{"compound": "α-cristobalite SiO2(101) with 4.9 single silanols per nm²", "system": "band of the antisymmetric C-H stretch of CH3 bonded to N (the 3rd highest in wavenumber of 3 such; 2 modes per cell) at the reacting site after the step O-H* + Mo(NtBu)2(NMe2)2 → O-Mo(NtBu)2(NMe2)* + HNMe2, 1.6 nm² cell", "method": "rev-vdW-DF2", "remark": "the product may have lower forms", "average bond length for the stretching mode [Å]": 1.107}
{"compound": "hydroxylated α-Al2O3(0001), with 15.3 bridging OH per nm²", "system": "band of the Mo-O stretch of O bonded to Mo (one mode per cell) at the reacting site after the step O-H* + MoOCl4 → O-MoOCl3* + HCl, 1.4 nm² cell", "method": "GGA-PBEsol", "remark": "the product may have lower forms", "average bond length for the stretching mode [Å]": 1.673}
{"compound": "β-Si₃N₄(0001) functionalized with NH₂ at 6.0/nm² and NH at 6.0/nm²", "system": "band of the antisymmetric N-H stretch of hydrogen-bonded NH2 bonded to Si (one mode per cell) at the reacting site before the step N-MoCl4* + NH3 → N-MoCl3(NH2)* + HCl (earlier: MoCl5 binds at N-H and loses Cl as HCl; one surface proton had also moved), 1.5 nm² cell", "method": "rev-vdW-DF2", "average bond length for the stretching mode [Å]": 1.023}
{"compound": "otherwise clean Si(001)-(2×1) surface", "system": "band of the Ge-H stretch of GeH bonded to three Si (one mode per cell) at the reacting site before the step H* + H* → H2(g) (at neighbouring atoms of two dimers in one row (Si-H and Ge-H)), 2.4 nm² cell", "method": "GGA-PBEsol", "average bond length for the stretching mode [Å]": 1.544}
{"compound": "saturated AlN(10-10) with one Al–NH₂ bond per topmost Al and one N–H bond per topmost N", "system": "band of the Al-N stretch of NH2 bonded to Al (mixed with the motion of the slab's own bonds; one mode per cell), 0.9 nm² cell", "method": "GGA-PBEsol", "average bond length for the stretching mode [Å]": 1.843}
{"compound": "H/Ge(110) (H-capped everywhere but the reacting site)", "system": "band of the Ge-H stretch of GeH bonded to three Ge (2 modes per cell) at the reacting site before the step H2S(g) → SH* + H* (at two bonded surface atoms (bare Ge and bare Ge)), 1.4 nm² cell", "method": "GGA-PBEsol", "average bond length for the stretching mode [Å]": 1.555}
{"compound": "hydroxylated monoclinic HfO2(-111), with 2.3 terminal OH and 2.3 bridging OH per nm²", "system": "band of the O-H stretch of hydrogen-bonded OH bonded to two Hf (3 modes per cell) at the reacting site before the step O-H* + HfI4 → O-HfI3* + HI, 1.3 nm² cell", "method": "rev-vdW-DF2", "average bond length for the stretching mode [Å]": 1.012}
{"compound": "hydroxylated wurtzite ZnO(0001) (5.6 bridging OH/nm²)", "system": "band of the O-H stretch of OH bonded to Mo and Zn (one mode per cell) at the reacting site after the step O-H* + MoO2Cl2 → O-MoO2Cl* + HCl, 1.1 nm² cell", "method": "rev-vdW-DF2", "remark": "the slab has an unscreened polarization field; the product may have lower forms", "average bond length for the stretching mode [Å]": 0.977}